DFT results

When KBaAs [F-43m] (on the lattice of KBaSb) is calculated with LAK, the electron effective mass m* is 0.24 m_0. We ran rVV10 on C7H3F2N [P2_1/m] (at 4 GPa) (remark: doubtful) and found that its electron effective mass m* is 1.95 m_0. We ran PBEsol+D3(BJ) on RbAgSiF6 [P312] and found that its electron effective mass m* is 0.66 m_0. When In2GaAl2N5 [I-4m2] is calculated with v2-sregTM, the electron effective mass m* is 0.17 m_0. When HfRuBr6 [P-31m] is calculated with r²SCAN+rVV10 (remark: doubtful), the electron effective mass m* is 1.49 m_0. When Mg3Cd2HgSe6 [P3m1] (at 4 GPa) is calculated with HSE06, the electron effective mass m* is 0.15 m_0. We ran r²SCAN on InVO4 [Cmcm] (+3% biaxial strain in the (001) plane, other dimensions held) (remark: doubtful) and found that its electron effective mass m* is 2.07 m_0. We ran r²SCAN on Cs2HAuI6 [I4/mmm] and found that its electron effective mass m* is 0.69 m_0. When ordered Si0.5Ge0.5 [I-4] is calculated with r²SCAN (remark: doubtful), the electron effective mass m* is 0.26 m_0. We ran mTASK on ScHI2 [R3m] and found that its electron effective mass m* is 1.45 m_0. We ran PBEsol on Al2Ti2O7 [C2/c] (at 3 GPa) and found that its electron effective mass m* is 2.27 m_0. We ran r²SCAN+D3(BJ)-ATM on C6H11NO2 [P-1] and found that its electron effective mass m* is 2.39 m_0.